Simulation summary

Au substituting for Cu in CuSnO2 (P4mm) (1 in 8) was studied in PET-OMat-S (machine-learned potential) (remark: doubtful: it includes the strain energy of another functional's geometry), where its substitutional energy equals 1.39 eV. Within MACE-MPA-0 (machine-learned potential), a (010)-oriented Mo2 W1 surface (Fmmm, orthorhombic) (film 11.1 angstroms in thickness) is found to have a specific surface energy of 2.94 J/m^2. Within SCAN, a film, in (100) orientation, of Cu1 Ti1 (film thickness ~8 Å) is found to have a vacuum work function of 3.59 eV. Within PBEsol, Pd1 Pt1 Sb1 Sn1 (P3m1, trigonal) is found to have a unit cell dimension a of 4.108 Å, a c-axis lattice parameter of 5.499 Å, a ρ of 11.20 g/cc, an average nearest-neighbour interatomic distance of 2.735 Å and a min. internuclear distance of 2.731 Å.